Compound  Space group  System  Method  Remark  Result
4H-CSi  -  Ga on the C site (Ga_C), polytype 4H, site C(h), charge state 0, 1 unpaired e⁻, avg. over directions  r²SCAN + T-matrix and Boltzmann transport  this method missed its lab check; leaves out scattering by the defect's spin or reorientation; rough, as its electronic state depends on the k-points  lattice thermal conductivity at 300 K (1e17 defects/cm³) 423 W/(m K); lattice thermal conductivity at 300 K (1e18 defects/cm³) 389 W/(m K); lattice thermal conductivity at 300 K (1e19 defects/cm³) 278 W/(m K); lattice thermal conductivity at 300 K (1e20 defects/cm³) 130 W/(m K)
GaN  -  In–vacancy defect pair (In_Ga–V_Ga), net magnetization 2 μB (q = -1), 1 μB (q = -2), metastable geometry for q = -2  DD-r²SCAN  such values missed their lab check  vertical emission energy if radiative (electron capture at charge -1) 0.89 eV; vertical photoionization energy (electron release from charge -2) 2.11 eV; vertical emission energy if radiative (hole capture at charge -2) 1.58 eV; vertical photoionization energy (hole release from charge -1) 2.80 eV
a-InZnO (In:Zn = 1:3)  -  O atom (of a hydroxyl; neighbours Zn at 1.92 Å (which has 4 O), Zn at 2.13 Å (4 O); H at 0.967 Å; 0.97 Å from the defect) at interstitial H (charge -1; as a hydroxyl; nearest metals Zn at 2.5 Å, Zn at 2.6 Å, Zn at 2.7 Å, Zn at 2.7 Å and In at 2.9 Å)  HSE06 on r²SCAN geometries  such values missed their lab check; a learned potential made the glass; it may ionize in a larger cell; metals trap two of the electrons, and in HSE06 such forms are almost never as stable as charge +1; includes a lasting rearrangement of the glass  quadrupole coupling C_Q of ¹⁷O -6.51 MHz; field-gradient asymmetry η 0.82
alpha-quartz O2Si  P3221  F–Hf defect pair (F_O–Hf_Si), charge 0, spin 1/2, about C1 symmetry, nucleus: O with 1 Si at 1.60 Å and 1 Hf at 1.91 Å, 4.58 Å from the atom with the most spin  HSE06  this charge is never the stable one  isotropic ¹⁷O hyperfine coupling a -16.2 MHz; axial ¹⁷O hyperfine coupling b (A∥ = a + 2b) -3.17 MHz; quadrupole coupling eQVzz/h of ¹⁷O -2.97 MHz; field-gradient asymmetry η 0.13; net spin on the atom (in its Voronoi cell) 0.018 electrons; net s spin on the atom (in its PAW sphere) 0.002 electrons
hydroxylated monoclinic HfO2(001) surface (7.6 bridging OH/nm²)  -  C atom (bonded to 3 F and C; C-F 1.32 to 1.38 Å, C-C 1.56 Å) of intact adsorbed hexafluoroacetylacetone (enol), surface coverage 0.95 nm⁻²  r²SCAN ΔSCF on r²SCAN+rVV10 geometries  not checked against measurements; at best metastable, as a reacted form is lower  core-level C 1s binding-energy shift (relative to C bonded to 3 F and C in gaseous Hhfac, 1.32, 1.34, 1.35 and 1.54 Å from its heavy neighbours) -0.95 eV; initial-state part of the C 1s shift (relative to C bonded to 3 F and C in gaseous Hhfac, 1.32, 1.34, 1.35 and 1.54 Å from its heavy neighbours) 0.23 eV; final-state (screening) part of the C 1s shift (relative to C bonded to 3 F and C in gaseous Hhfac, 1.32, 1.34, 1.35 and 1.54 Å from its heavy neighbours) -1.18 eV
one cesium atom on an unsupported 1T-phase ZrS2 monolayer with one sulfur vacancy on the upper side  -  adsorption from the upper side, 47 sheet atoms per supercell  r²SCAN+rVV10  the spin state depends on the k-mesh  highest filled level relative to the vacuum (on the atom's side) -4.24 eV; lowest empty level relative to the vacuum (on the atom's side) -4.14 eV
Ge(100)-2×1 with the dangling bond of every dimer atom saturated by one Br  -  etch step (*Ge)GeBr3 + HBr(g) → *GeH + GeBr4(g) (HBr breaking the last Ge-Ge back bond; once the site has reacted with 2 HBr), 1.28 nm² surface cell  HSE06-D3(BJ)//r²SCAN+rVV10 with a ωB97M-V cluster correction  not checked against measurements; includes the strain of a crowded layer; may include the relief of strain in an etched pit  reaction energy (from the separated reactants to the separated products) -0.73 eV; reaction energy (from the separated reactants to the adsorbed products, before desorption) -1.31 eV; desorption energy of the gaseous product 0.58 eV
hydroxylated tetragonal SrTiO3(001), SrO-ended, with 3.3 OH that bridge two Sr and 3.3 lattice OH per nm²  -  band of the Ti-O stretch of OH bonded to two Sr and Ti (mixed with the symmetric Sr-O stretch of OH bonded to two Sr and Ti; skeletal bend at OH bonded to two Sr and Ti; 3 modes per cell), cell area 1.2 nm²  rev-vdW-DF2  not checked against measurements; the real surface's full reconstruction is left out; less sure, as it couples to atoms that were held  infrared intensity (per cell, field normal to the surface) 1.8 km/mol
AlN  P63mc  Be on Al's site at the threading mixed (a+c) dislocation, Burgers vector 1/3⟨11-23⟩, line along [0001], glide plane (1-100), lowest core structure found, one defect per 10.0 Å of line  r²SCAN  not checked against measurements  transition level above the bulk valence band (0/-1, at the core) 1.17 eV; transition level above the bulk valence band (0/-1, in the bulk) 0.51 eV
a-InZnO (In:Zn = 1:2)  -  Zn atom (bonded to 4 O; 3.91 Å from the defect) at an O vacancy (charge 0; the missing O was bonded to 4 Zn; nearest metals Zn at 1.4 Å, Zn at 1.6 Å, Zn at 1.7 Å, Zn at 2.3 Å and Zn at 3.1 Å)  r²SCAN  such values missed their lab check; a learned potential made the glass  quadrupole coupling C_Q of ⁶⁷Zn 16.4 MHz; field-gradient asymmetry η 0.69
formation of the NbF4⁺/Cl⁻ ion pair in electron collisions with free NbF4Cl molecules  -  -  CCSD(T)//ωB97X-D3(BJ)  not checked against measurements  thermochemical threshold energy at 0 K 8.29 eV
monoclinic ZrO2  P21/c  Ga on Zr's site next to La on Zr's site, charge -1, spin 1/2, about C1 symmetry, nucleus: Zr with 7 O at 2.02 to 2.34 Å, 2.14 Å from the atom with the most spin  HSE06  this charge is never the stable one; the isotropic part is numerically unsure by about 3 MHz; the isotropic part lacks core polarization  principal ⁹¹Zr hyperfine value (smallest in size) 1.12 MHz; principal ⁹¹Zr hyperfine value (middle in size) 4.26 MHz; principal ⁹¹Zr hyperfine value (largest in size) 4.73 MHz
InF3(01-12)  -  ligand transfer F* + AlCl(CH3)2 → Cl* + AlF(CH3)2, which hands Cl to a top In atom (originally bonded to 6 F; already with 2 Cl in place of as many F), 1.17 nm² cell  r²SCAN+rVV10  this method missed its lab check on barriers; no saddle was found; the ligand ends on another atom  activation barrier (from the adsorbed state) 2.15 eV
zinc blende SZn  -  Al–vacancy defect pair (Al_Zn–V_S), most stable configuration of each charge state  r²SCAN  not checked against measurements  lowest principal value of the elastic dipole (positive if it expands the crystal) (charge -1, Fermi level at the valence band top) -12.3 eV; middle principal value of the elastic dipole (positive if it expands the crystal) (charge -1, Fermi level at the valence band top) -11.9 eV; highest principal value of the elastic dipole (positive if it expands the crystal) (charge -1, Fermi level at the valence band top) -3.1 eV
a-InZnO (In:Zn = 5:1)  -  O atom (bonded to 3 In; 3.91 Å from the defect) (the lower in shift of 2 such) at interstitial H (charge -1; as a hydroxyl; nearest metals In at 2.5 Å, In at 2.6 Å, In at 2.6 Å, In at 2.8 Å and In at 2.9 Å)  r²SCAN  not checked against measurements; a learned potential made the glass; it may ionize in a larger cell; metals trap two of the electrons, and in HSE06 such forms are almost never as stable as charge +1; without the cell's charged background, about 0.2 eV higher per unit of positive charge; with the core hole its sign may differ  initial-state O 1s binding-energy shift (relative to its element's mean in the defect-free film) -0.24 eV; initial-state O 1s binding-energy shift (relative to the same atom without the defect) 0.07 eV
MgO  -  Cu on the Mg site (Cu_Mg), total magnetization (μB): 1 for q = 0, 0 for q = -1  HSE06  such barriers missed their lab check, and real ones can be far lower  classical capture barrier from the configuration-coordinate curves (electron capture at charge 0) 0.31 eV; Marcus capture barrier (electron capture at charge 0) 0.31 eV; Marcus capture barrier (hole capture at charge -1) 1.02 eV